Computed values

r2SCAN+rVV10 run on cubic Na₃Bi finished: formation enthalpy = -0.50 eV per atom [expt.: Na3Bi (P63/mmc): formation enthalpy = -190.5 kJ/mol]
DFT-r2SCAN run on BaCu₂Si₂ (I4/mmm) finished: mass density = 5.65 g/cm^3, decomposition energy ΔEd (compound minus competing phases) = 94 meV atom⁻¹, atomization energy per atom = 4.09 eV per atom, density of states at the Fermi level = 0.39 per eV per atom
DFT-r2SCAN run on ZrNbP (Pnma) finished: net magnetization = 0.00 μ_B/atom
DFT-r2SCAN run on Lu₅NiPb₃ (P6₃/mcm) finished: average volume per atom = 25.0 Å3/atom
DFT-PBE run on beta-ZrSi finished: net magnetization = 0.00 μ_B/atom
an optimally tuned hybrid (PBE-based) run on NaB(OH)₄ (P2₁2₁2₁) finished: theoretical lowest direct band gap minus fundamental band gap from the optimally tuned hybrid = 0.00 eV, tuned short-range Hartree–Fock exchange fraction = 40.7 %, spread of the WF selected for tuning = 0.81 Å²
r2SCAN+U run on Sr₃CoPdO₅ (C2/c) finished: average volume per atom = 14.4 Å3/atom
DFT-PBE run on ReMnB (Pnma) finished: mass density = 13.55 g/cm^3, decomposition energy ΔEd (compound minus competing phases) = 47 meV atom⁻¹, atomization energy per atom = 6.28 eV per atom, density of states at the Fermi level = 0.59 per eV per atom
r2SCAN+rVV10 run on MgAgAs-type ErPtSb finished: exothermicity of the N₂ uptake reaction = 2.50 eV per molecule
DFT-PBE run on GdMg₇ (R3̄m) finished: modulus of elasticity in shear = 15 GPa, elastic modulus = 39 GPa
r2SCAN+U+rVV10 run on CrF₃ (I4₁32) finished: formation enthalpy = -2.91 eV per atom [expt.: CrF3 (hexagonal, R-3c): formation enthalpy = -1159 kJ/mol (298 K)]
DFT-PBEsol run on Pb2Th5O12 (I4/mmm) finished: net magnetization = 0.00 μ_B/atom